[GGA-PBEsol] MgCu3Ga2 in P63/mmc (remark: without LO-TO splitting): maximum zone-center phonon frequency (no LO-TO splitting) = 260 cm-1
[GGA-PBEsol] HfTiFeIr in F-43m (remark: without LO-TO splitting): maximum zone-center phonon frequency (no LO-TO splitting) = 236 cm-1
[PET-OMat-S (machine-learned potential)] TiTaNb2C3 in R3m (remark: without LO-TO splitting): maximum zone-center phonon frequency (no LO-TO splitting) = 670 cm-1
[GGA-PBEsol] Hg5SeTe4 in I-4 (remark: without LO-TO splitting): maximum zone-center phonon frequency (no LO-TO splitting) = 158 cm-1
[GGA-PBEsol] Pt2Ni8Ga in C2/m (remark: without LO-TO splitting): maximum zone-center phonon frequency (no LO-TO splitting) = 268 cm-1
[GGA-PBEsol] Au2Cu8Si in C2/m (remark: without LO-TO splitting): maximum zone-center phonon frequency (no LO-TO splitting) = 276 cm-1
[PET-OMAD-S+D3(BJ) (machine-learned potential)] B5P2AsSb2 in Imm2 (remark: without LO-TO splitting): maximum zone-center phonon frequency (no LO-TO splitting) = 734 cm-1
[PET-MAD-S 1.6 (machine-learned potential)] ScNbGe in I4/mmm (remark: without LO-TO splitting): maximum zone-center phonon frequency (no LO-TO splitting) = 234 cm-1
[rigid-ion Morse (force field)] BaMgO2 in Pnma (remark: without LO-TO splitting): maximum zone-center phonon frequency (no LO-TO splitting) = 694 cm-1
[SevenNet-0 (machine-learned potential)] TiPtNiZn in I-4m2 (remark: doubtful: it relaxed to a cell whose proportions differ from the given one's by over 8%; without LO-TO splitting): maximum zone-center phonon frequency (no LO-TO splitting) = 181 cm-1
[SevenNet-l3i5 (machine-learned potential)] Mn2FeNi in I-4m2 (remark: doubtful: it relaxed to a cell whose proportions differ from the given one's by over 8%; without LO-TO splitting): maximum zone-center phonon frequency (no LO-TO splitting) = 279 cm-1
[GGA-PBEsol] RbGeVCl6 in P312 (remark: without LO-TO splitting): maximum zone-center phonon frequency (no LO-TO splitting) = 309 cm-1
[GGA-PBEsol] V3Ni2 in I4/mmm (remark: without LO-TO splitting): maximum zone-center phonon frequency (no LO-TO splitting) = 313 cm-1
[r²SCAN] Fe4Ni5 in Immm (remark: without LO-TO splitting): maximum zone-center phonon frequency (no LO-TO splitting) = 309 cm-1
[PET-OMat-S (machine-learned potential)] MgLaZnIn2 in I-4m2 (remark: without LO-TO splitting): maximum zone-center phonon frequency (no LO-TO splitting) = 232 cm-1
[GGA-PBEsol] FePt2Ni2 in R3m (remark: without LO-TO splitting): maximum zone-center phonon frequency (no LO-TO splitting) = 287 cm-1